Calculated properties

gas-phase ion-pair formation e⁻ + AlCl(OMe) → Al(OMe)⁺ + Cl⁻ + e⁻ | r2SCAN-D4//ωB97X-D3(BJ) (remark: not checked against measurements) | thermochemical reaction threshold ΔE(0 K) 8.20 eV
β-silicon nitride, Mg-for-Si substitution, charge 0, spin 1, about Cs symmetry, nucleus: N with 3 Si at 1.72 to 1.74 Å, 5.58 Å from the atom with the most spin, mean of 2 alike | r2SCAN on HSE06 geometries | ¹⁴N nuclear quadrupole coupling constant -2.06 MHz | Voronoi atomic spin population ρ 0.030 electrons
Ni4LuB in P6/mmm, hexagonal | GGA-PBEsol (remark: not checked against measurements) | (ρ₀λ)_a, constant mean free path 21.9 ×10⁻¹⁶ Ω m² | ρλ along the c axis at constant λ 8.86 ×10⁻¹⁶ Ω m² | (ρ₀λ)_avg, average over transport directions, constant mean free path 14.7 ×10⁻¹⁶ Ω m²
gas-phase reaction Ru(EtCp)2 + H2O → Ru(EtCp)(OH) + EtCpH | ωB97M-V//PBE0-D3(BJ) (remark: not checked against measurements; the saddle lies below the separated products; the barrier from the reactants' complex may be much higher) | enthalpy of activation at 298 K (one step, relative to separated reactants) 210.7 kJ mol⁻¹ | Δ‡G (one step, 298 K, 1 bar, from separated reactants) 252 kJ mol⁻¹ | Δ‡G (one step, 500 K, 1 bar, from separated reactants) 281 kJ mol⁻¹ | Δ‡G (one step, 700 K, 1 bar, from separated reactants) 310 kJ mol⁻¹
I-covered NiAl(110) at a coverage of 4.3 I atoms/nm², starting from the clean surface, removal of one surface atom as NiI2(g), A = 0.92 nm² per surface cell | rev-vdW-DF2//r2SCAN+rVV10 (remark: not checked against measurements; an upper bound) | ΔE_rem (minimum over sites found, any ligands supplied by the surface) 5.19 eV
titanium disilicide in Fddd, orthorhombic, O atoms randomly occupying interstitial sites, 6.2 defects per 100 lattice sites | GGA-PBEsol (remark: the interstitials may not be on their most stable site) | crystallographic density D_x 4.13 g/cm³ | volume change relative to the perfect crystal with the same number of lattice sites (uncertainty at least 0.5 percentage points) 4.0 %
F-43m GaAs host with silicon incorporated at 1.56% of the arsenic lattice positions (3.4×10²⁰ cm⁻³), neutral dopants in a periodic supercell, undoped r2SCAN lattice parameters, without SOC | LAK on r2SCAN geometries (remark: not checked against measurements) | number of delocalised holes introduced per dopant 1
amorphous gallium-zinc oxide (1:1 Ga:Zn), O atom (bonded to 2 Ga and 2 Zn; to 2 Ga and 1 Zn without the defect; 2.44 Å from the defect) at an O vacancy holding two H (charge 0; as two H on metals; the missing O was bonded to 2 Ga and 1 Zn; nearest metals Ga at 1.8 Å, Zn at 1.9 Å, Ga at 2.2 Å, Zn at 3.2 Å and Ga at 3.2 Å) | LAK on r2SCAN geometries (remark: such values missed their lab check; a learned potential made the glass) | ¹⁷O quadrupolar coupling constant C_Q 2.09 MHz
GaAs in F-43m, ordered alloy with Sb on 1 of 4 As sites, neutral Ga4As3Sb cell of symmetry P-43m, in tension along [111], other stresses relaxed | r2SCAN meta-GGA | tensile Cauchy stress σ at a strain of 1% 1.28 GPa | tensile Cauchy stress σ at a strain of 2.5% 3.12 GPa | tensile Cauchy stress σ at a strain of 5% 5.89 GPa | tensile Cauchy stress σ at a strain of 7.5% 8.25 GPa | tensile Cauchy stress σ at a strain of 10% 10.1 GPa | tensile Cauchy stress σ at a strain of 12.5% 11.4 GPa
α-TeO2 in P41212, interstitial Na | r2SCAN with HSE06 band edges (remark: the carriers may be the host's own; a lower state may be missing; a further charge may be stable) | sole stable charge state 1 e
CFO adsorbed on the Rh(111) surface | rev-vdW-DF2 | adsorbate net charge from Bader charge analysis -0.37 e | adsorbate-induced work function change, one adsorbate per 1.01 nm² 0.23 eV | highest adsorbate normal-mode frequency (harmonic approximation) 1438 1/cm
bare Cu(110) following hydrogen adsorption, 22.3 × 10¹⁴ cm⁻² H added, A = 0.72 nm² per surface cell | r2SCAN+rVV10 | average Bader charge on added H atoms coordinated to 4 Cu -0.25 e | mean H-Cu bond length for added H bonded to 4 Cu 1.756 Å
α-cristobalite SiO2(101) with 4.9 single silanols per nm², band of the bend of OH bonded to Si (mixed with the Si-O stretch of OH bonded to Si; the lower in wavenumber of 2 such; one mode per cell) at the reacting site after the step Hf-O-H* + SiCl4 → Hf-O-SiCl3* + HCl (earlier: HfCl4 binds at O-H and loses Cl as HCl, then H2O replaces the grafted group's Cl with OH, releasing HCl (three times)), 1.6 nm² cell | r2SCAN+rVV10 (remark: the product may have lower forms) | relative contribution of the named vibration to the band 51 %
the reaction AlH3(N(CH3)3)(g) → AlN(s) + 3 CH4(g) | r2SCAN+rVV10//rev-vdW-DF2 (remark: this method missed its lab check, putting depositions too far uphill) | electronic reaction energy ΔE_r -5.29 eV | thermodynamic driving force as ΔG of reaction at 200 °C, each gas at 1 bar -6.39 eV | thermodynamic driving force as ΔG of reaction at 300 °C, each gas at 1 bar -6.63 eV | thermodynamic driving force as ΔG of reaction at 400 °C, each gas at 1 bar -6.86 eV
cadmium sulfide in P6_3mc, hexagonal, glide on (0001) with slip vector 1/3[1-100], glide set, 3% tensile strain normal to the slip plane, including the work done against the constant normal stress | r2SCAN meta-GGA (remark: not checked against measurements) | γ_usf with in-plane atomic positions held fixed and relaxation along the plane normal 540 mJ/m² | fractional slip displacement at the energy maximum, relaxed only along the plane normal 0.5 | maximum restoring stress, relaxation along the plane normal only 7.47 GPa | γ-surface energy at the full slip vector, atoms relaxed only perpendicular to the slip plane 12.6 mJ/m²
Ir(111)-(2×2)-O (θ = 1/4, fcc sites), Ta atom (in C10H28N5Ta; bonded to 5 N, and to O of the surface) of reacted Ta(NMe2)5 (split into C10H28N5Ta (on Ir and O) and 2 × H (on Ir)), surface coverage 0.98 nm⁻² | r2SCAN on r2SCAN+rVV10 geometries (remark: other products may be lower) | ground-state Bader charge of Ta 2.64 e | Q_Bader of Ta (final state, incl. core-hole charge) 2.30 e | number of electrons gained by the adsorbate on core-hole formation from Bader analysis, which overestimates the charge transfer 0.84
(Zn, Si)-codoped w-AlN with Zn on 16.7% and Si on 16.7% of cation sites, zero stress, one Al32Zn8Si8N48 special quasirandom structure (SQS) | HSE06 hybrid DFT (remark: not checked against measurements) | a-axis lattice constant 3.102 Å | cell parameter c 4.996 Å
gas-phase dissociative electron attachment e⁻ + HiPr-fmd → CH3CHNHCHNCH(CH3)2 + CH3⁻, parent molecule: N,N'-diisopropylformamidine | B2GP-PLYP-D3(BJ)//ωB97X-D3(BJ) (remark: not checked against measurements) | thermochemical reaction threshold ΔE(0 K) 3.43 eV
rearranged F-containing amorphous HfO2 after replacement of 3.3 O/nm² with 2 F each, A = 1.20 nm² per surface cell | RPBE//r2SCAN+rVV10 (remark: a rebuilt layer, which a real surface needn't reach; one patch of a glass that a learned potential made; the slab may be too thin) | vacuum level shift relative to the unmodified surface, referenced to the electrostatic potential deep in the slab 0.48 eV
amorphous Al2O3 on ZnO(11-20), O atom (bonded to 1 Al at 1.77 Å and 2 Zn at 1.96 to 1.97 Å; 0.6 Å into the ZnO from the interface) in a stack | r2SCAN ΔSCF on HSE06 geometries (remark: atoms' shifts narrowly missed their lab check; one small model of the interface) | O 1s binding energy shift relative to the average inside the ZnO layer 0.00 eV
bare Ru(0001), tetrakis(dimethylamido)titanium adsorbed on a full inhibitor layer of acetylacetone (enol) (bound by Hacac → C5H7O2* + ½ H2; 2.5 per nm²), 1.57 nm² cell, gas at 10 Pa | transition-state theory on rev-vdW-DF2//r2SCAN+rVV10 (remark: not checked against measurements; with estimated vibrations) | lg θ_eq for molecular adsorption at 250 °C, with no reactions considered -8.2
exchange reaction H4SiO4 + [Si(H2SiO4)(OH)3]⁻ ⇌ H2O + [Si(H2SiO4)(H3SiO4)(OH)2]⁻ in aq. solution, ligand, in any protonation state: silicate | PBE0-D3(BJ)/SMD//B3LYP-D4 with 12 explicit outer waters (remark: not checked against measurements, and ωB97M-V/SMD's mean absolute error on binding constants is 1.8 log units) | log10 equilibrium constant (25 °C) 3.7
gas-phase dissociation WCl5(NCMe)⁺ → WCl4(NCMe) + Cl⁺, NCMe: acetonitrile | ωB97M-V//ωB97X-D3(BJ) (remark: not checked against measurements; far from the other functionals) | fragmentation energy at 0 K 7.41 eV
gas-phase dissociative electron attachment e⁻ + GaMe3(NHMe2) → GaMe2(NHMe2)⁻ (as loosely held pieces) + CH3 | ωB97M-V//ωB97X-D3(BJ) (remark: not checked against measurements) | thermochemical reaction threshold ΔE(0 K) 2.79 eV